| crystal | functional | remark | log10 of the high-pressure-limit rate constant in s⁻¹ at 200 °C | log10 of the high-pressure-limit rate constant in s⁻¹ at 300 °C | log10 of the high-pressure-limit rate constant in s⁻¹ at 400 °C |
|---|---|---|---|---|---|
| gas-phase reaction Ti(NMe2)3(O2CH) → TiH(NMe2)3 + CO2 | transition-state theory on r2SCAN-D4//PBE0-D3(BJ) | not checked against measurements | -5.3 | -2.0 | 0.3 |
| gas-phase reaction Zn(iPr)Cl → ZnHCl + propene | transition-state theory on ωB97M(2)//PBE0-D3(BJ) | not checked against measurements | -11.1 | -6.8 | -3.7 |